DFT results

Ni2Pt in Pm | r2SCAN | n(Ni 3d) per atom summed over filled states: 8.8 | EF-referenced center of mass of the occupied Ni 3d partial DOS: -2.18 eV | n(Pt 5d) per atom summed over filled states: 9.0 | EF-referenced center of mass of the occupied Pt 5d partial DOS: -3.93 eV
SrYPd2P2 in P-3m1 | r2SCAN | theoretical bandgap: 0.0 eV
ZnNi4O5 in Immm | HSE06 | theoretical Eg (direct): 3.85 eV
VIrPtZn in P4mm | r2SCAN | E_form: -0.6 eV per atom
Ca2LaIr9 in R-3m | r2SCAN | n(La 5d) per atom summed over filled states: 2.3 | EF-referenced center of mass of the occupied La 5d partial DOS: -3.06 eV | n(La 4f) per atom summed over filled states: 0.2 | EF-referenced center of mass of the occupied La 4f partial DOS: -1.93 eV | n(Ir 5d) per atom summed over filled states: 8.0 | EF-referenced center of mass of the occupied Ir 5d partial DOS: -2.92 eV
C16H12N2O2 in P-1 | r2SCAN + SOC | Eg (r2SCAN+SOC): 2.83 eV
HfAgAu6 in C2/m | r2SCAN | atomic volume: 18 Å³/atom
MgPdSn3 in C2/m | r2SCAN | elastic tensor component C46: -2.2 GPa
Ca2RhSi3 in Fmmm | r2SCAN | ωp: 3.68 eV | vF,rms: 4.54 ×10⁵ m/s | interconnect figure of merit ρλ: 18.2 ×10⁻¹⁶ Ω m² | lowest Drude plasma frequency: 1.68 eV | maximum plasma frequency: 4.45 eV | ρλ product along the best axis: 13.1 ×10⁻¹⁶ Ω m²
LiCaCoF6 in C2/c | r2SCAN+U | hole effective mass along b: 8.6 m_0 | valence-band hole effective mass at an angle of 5° to a: 8.7 m_0
RaCuCmO2(BO3) in P4bm | r2SCAN+U | total magnetic moment: 0.00 μB per formula unit
Sr2Cu4ZnSi3 in P-4m2 | r2SCAN | 450 nm reflectance: 49 % | 550 nm reflectance: 57 % | 633 nm reflectance: 61 % | 650 nm reflectance: 62 %
CaPb2RuO6 in R-3 | r2SCAN | abs(m_spin) on Ru (SOC): 1.19 μB | net spin moment μS from a spin-orbit calculation: 1.99 μB per formula unit
Y2CoB10 in Pbam | r2SCAN | bulk modulus B0: 194 GPa
In6Ga3Br14 in P3 | r2SCAN+rVV10 | Bader volume averaged over In sites: 30.6 Å3 | Bader volume averaged over Ga sites: 13.4 Å3 | Bader volume averaged over Br sites: 37.4 Å3
C20H20CoN6O10 in P-1 | r2SCAN+rVV10 | net spin moment: 0.1 Bohr magnetons per atom